Computed values

At the r²SCAN level, hexagonal Ba2NiAgAs2 in P-6m2, hexagonal shows a volume of 26.1 Å³/atom.
According to LDA, monoclinic RbSiH2 in C2, monoclinic has a mean electron effective mass of 0.47 m_e.
According to MACE-MPA-0 (machine-learned potential), orthorhombic Ti3NiPd2Ge3 in Amm2, orthorhombic (+4.5% uniaxial strain along [100], other dimensions held) has an energy relative to the unstrained cell of 19.44 meV/atom and a uniaxial stress, positive in tension of 8.718 GPa.
At the AM05 level, tetragonal TaVSn2 in I4mm, tetragonal (at 2 GPa) shows a density of states within about 0.2 eV of the Fermi level of 0.825 states/eV per atom and a mean Fermi velocity of 3.228 10⁵ m/s.
According to rVV10, trigonal TaSnS3Se in P3m1, trigonal has a lowest optical phonon at the zone centre (negative if imaginary) of -65.67 cm⁻¹.
According to r²SCAN, monoclinic InGa2BAs4 in Cm, monoclinic (remark: doubtful: the gap is so narrow that the bands may be inverted) has a hole mass (harmonic mean over directions) of 0.072 m_e.
At the LDA level, hexagonal NbMoS2Se2 in P-6m2, hexagonal shows a density of states within about 0.2 eV of the Fermi level of 0.547 states/eV per atom.
At the LDA level, tetragonal K2TeCl4 in I4/mmm, tetragonal shows an elastic Debye temperature of 197.6 K.
According to HSE, B2 PdAl (-1.2% biaxial strain in the (001) plane) (remark: doubtful: the k-mesh, or the interpolation on it, may be too coarse) has an energy relative to the unstrained cell of 1.691 meV/atom and a mean in-plane stress, positive in tension of -1.472 GPa.
According to GGA-PBEsol, trigonal Ga5AlP4As2 in P3m1, trigonal (+1% uniaxial strain along [11-20]) has a theoretical band gap of 0.37 eV.
At the PET-OMat-S (machine-learned potential) level, rhombohedral MgSc2O4 in R3m, rhombohedral shows an elastic constant C44 of 42.06 GPa, a Poisson's ratio (Hill average) of 0.331, a longitudinal speed of sound in a polycrystal of 7.864 km/s, a transverse speed of sound in a polycrystal of 3.955 km/s and an elastic Debye temperature of 574.2 K.
At the MACE-MPA-0 (machine-learned potential) level, trigonal Ga3InN3As in P3m1, trigonal (remark: doubtful: the cell is unstable against strain in DFT) shows a shear modulus (Hill average) of 19.77 GPa, a Young's modulus (Hill average) of 50.82 GPa, an elastic constant C11 of 162.6 GPa, an elastic constant C12 of 68.84 GPa, an elastic constant C13 of 6.17 GPa and an elastic constant C33 of 24.82 GPa.
According to r²SCAN, tetragonal Y4Sn2N in I4/mmm, tetragonal has a formation energy of -1.17 eV/atom.
At the optB88-vdW level, cubic Ni7Cu in Fm-3m, cubic (on the lattice of Ni7Ag) shows a net magnetic moment of 0.48 μB/atom.
At the r²SCAN level, trigonal BaMgAu2In2 in P-3m1, trigonal shows a formation energy of -0.60 eV/atom.
At the HSE level, VCu3 in I4/mmm shows a density of states within about 0.4 eV of the Fermi level of 0.436 states/eV per atom and a highest zone-centre vibration of the computed cell of 270.6 cm⁻¹.